DFT results

r2SCAN+rVV10 on rescaled r2SCAN geometries gives N at a vacancy trap site in Au (Fm3̄m, No. 225) (equilibrated vacancies, P_NH₃ = P_H₂ = 1 bar, provided no compound phase forms) (remark: not checked against measurements) a log10 of the solubility in N atoms per host atom (100 °C) of -62.8, a log10 of the solubility in N atoms per host atom (400 °C) of -33.7 and a log10 of the solubility in N atoms per host atom (800 °C) of -20.0.
PBEsol on rescaled r2SCAN geometries gives nitrogen in an interstitial position (Nᵢ) in ruthenium oxide RuO₂ (P4₂/mnm, No. 136) (kick-out configuration with N on the O site, in equilibrium with 1 bar N₂, provided no compound precipitates) (remark: not checked against measurements; run without spin, though r2SCAN would give the crystal moments) a log10 of the solubility in N atoms per host atom (100 °C) of -52.8, a log10 of the solubility in N atoms per host atom (400 °C) of -31.1 and a log10 of the solubility in N atoms per host atom (800 °C) of -20.9.